Computed values

Compound; System; Functional; Remark; Result
a-InZnO (In:Zn = 1:1); "In atom (bonded to 5 O; to 4 O without the defect; 2.76 Å from the defect) at interstitial H (charge -1; as a hydroxyl; nearest metals Zn at 2.3 Å, Zn at 2.5 Å, In at 2.8 Å, Zn at 3.3 Å and In at 3.3 Å)"; r2SCAN; "such values missed their lab check, which had only other elements; a learned potential made the glass; it may ionize in a larger cell; metals trap two of the electrons, and in HSE06 such forms are almost never as stable as charge +1"; "¹¹⁵In C_Q 219 MHz; EFG asymmetry parameter η 0.72"
amorphous In-Ga-Zn-O (In:Ga:Zn = 3:1:1); "In atom (bonded to 6 O; 3.15 Å from the defect) at interstitial H (charge -1; as H on metal; nearest metals In at 1.8 Å, In at 1.9 Å, In at 3.1 Å, In at 3.3 Å and Ga at 3.4 Å)"; LAK on r2SCAN geometries; "such values missed their lab check, which had only other elements; a learned potential made the glass; usually not the lowest form at this charge"; ¹¹⁵In C_Q -245 MHz
a-InZnO (In:Zn = 2:1); "In atom (bonded to 6 O; 2.86 Å from the defect) at interstitial H (charge +1; as a hydroxyl; nearest metals Zn at 2.4 Å, In at 2.6 Å, In at 2.8 Å, In at 2.9 Å and In at 3.0 Å)"; HSE06 on r2SCAN geometries; "such values missed their lab check, which had only other elements; a learned potential made the glass; the structure isn't a minimum in HSE06"; ¹¹⁵In C_Q -190 MHz
a-InGaO (In:Ga = 1:1); "In atom (neighbours O at 2.01, 2.12, 2.13, 2.23 and 2.27 Å; nearest metal Ga at 3.37 Å; 2.29 Å from the defect) at an O vacancy (charge +2; the missing O was bonded to 3 In and 1 Ga; nearest metals In at 2.1 Å, Ga at 2.2 Å, In at 2.3 Å, In at 2.6 Å and Ga at 3.4 Å)"; HSE06 on r2SCAN geometries; "such values missed their lab check, which had only other elements; a learned potential made the glass; the sign means little, as η is near 1"; "¹¹⁵In C_Q -294 MHz; EFG asymmetry parameter η 0.94"
a-InZnO (In:Zn = 5:1); "In atom (bonded to 5 O and 1 H; to 5 O without the defect; 1.83 Å from the defect) at interstitial H (charge -1; as H on metal; nearest metals In at 1.7 Å, In at 1.8 Å, In at 2.7 Å, Zn at 3.4 Å and Zn at 3.6 Å)"; LAK on r2SCAN geometries; "such values missed their lab check, which had only other elements; a learned potential made the glass; usually not the lowest form at this charge"; ¹¹⁵In C_Q 205 MHz
amorphous In-Ga-Zn-O (In:Ga:Zn = 3:2:1); "In atom (bonded to 6 O; 3.71 Å from the defect) at interstitial H (charge -1; as H on metal; nearest metals In at 1.8 Å, Ga at 1.9 Å, Ga at 2.3 Å, In at 2.6 Å and Ga at 3.7 Å)"; LAK on r2SCAN geometries; "such values missed their lab check, which had only other elements; a learned potential made the glass; usually not the lowest form at this charge; includes a lasting rearrangement of the glass; the sign means little, as η is near 1"; ¹¹⁵In C_Q -226 MHz
amorphous In-Ga-Zn-O (In:Ga:Zn = 2:1:2); "In atom (bonded to 5 O; 2.96 Å from the defect) at interstitial H (charge +1; as a hydroxyl; nearest metals In at 2.6 Å, In at 2.7 Å, Ga at 2.7 Å, In at 2.8 Å and In at 3.0 Å)"; r2SCAN; "such values missed their lab check, which had only other elements; a learned potential made the glass"; "¹¹⁵In C_Q -173 MHz; EFG asymmetry parameter η 0.66"